Compound & Space group & Theory & Net moment [μB/atom] \\
\hline
CsGe2I5 & C2/m, no. 12 & r2SCAN+rVV10 & 0.00 \\